Calculated properties

Zn<sub>2</sub>Ta<sub>2</sub>VO<sub>8</sub> (C2/c)
functional: r2SCAN+U
energy offset ΔE to the next same-spin valence band: 0.01 eV

Ba<sub>2</sub>(Se<sub>2</sub>O<sub>5</sub>)(SeO<sub>3</sub>) (P-1)
functional: DFT (r2SCAN)
formation energy relative to the convex hull: 31 meV atom⁻¹
atomisation energy per atom: 4.39 eV per atom
ρ: 4.25 g/cm³

Ba<sub>3</sub>Cu<sub>4</sub>Al<sub>4</sub> (I-43m)
functional: DFT (r2SCAN)
real part of the dielectric function at 633 nm: -4.7
Im(ε) at 633 nm: 17

KCuHgCl<sub>5</sub> (C2/c)
functional: r2SCAN+U+rVV10
formation energy relative to the convex hull: 70 meV atom⁻¹
ρ: 3.79 g/cm³
ΔH<sub>f</sub> (incl. SOC): -1.078 eV per atom